First-principles data

WMo8 in I4/mmm, No. 139 / r2SCAN / reflectance (450 nm) 60 % / reflectance (550 nm) 59 % / reflectance (633 nm) 59 % / reflectance (650 nm) 59 %
Sc6Ga2ON in Fm-3m, No. 225 / r2SCAN / reflectance (450 nm) 53 % / reflectance (550 nm) 47 % / reflectance (633 nm) 58 % / reflectance (650 nm) 59 %
Sc2CrC3 in Pbam, No. 55 / r2SCAN / reflectance (450 nm) 35 % / reflectance (550 nm) 39 % / reflectance (633 nm) 42 % / reflectance (650 nm) 43 %
WPd12Al3 in P4/mmm, No. 123 / r2SCAN / reflectance (450 nm) 61 % / reflectance (550 nm) 61 % / reflectance (633 nm) 65 % / reflectance (650 nm) 65 %
Zr3CSb in Cmcm, No. 63 / r2SCAN / reflectance (450 nm) 40 % / reflectance (550 nm) 46 % / reflectance (633 nm) 49 % / reflectance (650 nm) 50 %
NaTi3Bi5 in P6/mmm, No. 191 / r2SCAN+rVV10 / reflectance (450 nm) 44 % / reflectance (550 nm) 44 % / reflectance (633 nm) 41 % / reflectance (650 nm) 40 %
Pd4Pt3Ga in C2/m, No. 12 / r2SCAN / reflectance (450 nm) 61 % / reflectance (550 nm) 64 % / reflectance (633 nm) 68 % / reflectance (650 nm) 69 %
Cu4Au3Zn4 in Immm, No. 71 / r2SCAN / reflectance (450 nm) 58 % / reflectance (550 nm) 67 % / reflectance (633 nm) 70 % / reflectance (650 nm) 70 %
Ca2Pt4ZnSn3 in P-4m2 / r2SCAN / reflectance (450 nm) 46 % / reflectance (550 nm) 58 % / reflectance (633 nm) 65 % / reflectance (650 nm) 68 %
BaMg2PtGe in I4mm, No. 107 / r2SCAN / reflectance (450 nm) 50 % / reflectance (550 nm) 55 % / reflectance (633 nm) 55 % / reflectance (650 nm) 55 %
MgPd3Ga in Cmcm, No. 63 / r2SCAN / reflectance (450 nm) 46 % / reflectance (550 nm) 52 % / reflectance (633 nm) 65 % / reflectance (650 nm) 67 %
La2PdPt3Sn4 in P-4m2, No. 115 / r2SCAN / reflectance (450 nm) 35 % / reflectance (550 nm) 50 % / reflectance (633 nm) 52 % / reflectance (650 nm) 52 %